Computed values

compound & symmetry & case & method & remark & electron affinity (EA) [eV] & lab value \\
\hline
MoSTe & R3m & 2D sheet, 2-layer-thick film & r²SCAN & doubtful & 3.31 & - \\
Pb3S2Se & P-3m1 & (10-10) slab, 14.6 Å thick film & GGA-PBE & - & 3.94 & - \\
ordered Mg0.25Zn0.75O & Cm & (010) slab, 4.9 Å thick film & r²SCAN & - & 3.67 & - \\
AgO4I & I-42m & (100) slab, 13.0 Å thick film & HSE & doubtful: the step to a band edge, which was taken from another method's bands, may not hold here & 6.20 & - \\
Sr2NF & R-3m & (11-20) slab, 3.8 Å thick film & GGA-PBE & - & 1.72 & - \\
α-SnS & Pnma & sheet, 2 layers & DFT-LDA & - & 3.74 & SnS (Pnma): electron affinity = 3.65 eV (single crystal, 300 K, XPS and IPES) \\
LaTaO4 & P2/c & (010) surface, 17.0 Å film & r2SCAN+rVV10 & - & 2.67 & - \\
rock-salt PbSe & Fm-3m & (110) slab, 11.0 Å thick film & HSE & - & 4.20 & PbSe (Fm-3m): electron affinity = 4.2 eV \\
α-quartz GeO2 & P3221 & (0001) slab, 9.6 Å thick film & PBE0@PBE & - & 3.97 & - \\
Sn2ZrPtS4Se4 & - & neutral Sn-on-Se antisite (next to 1 Pt and 2 Sn) in a sheet, 36-atom cell & r2SCAN+rVV10 & doubtful & 5.29 & - \\
ordered Zr0.5Ti0.5O2 & C2/m & (100) slab, 6.1 Å thick film & GGA-PBEsol & - & 4.05 & - \\
CeO2 & I41/amd & (100) surface, 8.5 Å film & DFT-LDA & - & 3.79 & CeO2 (Fm-3m): electron affinity = 4 eV (from conduction band minimum versus vacuum) \\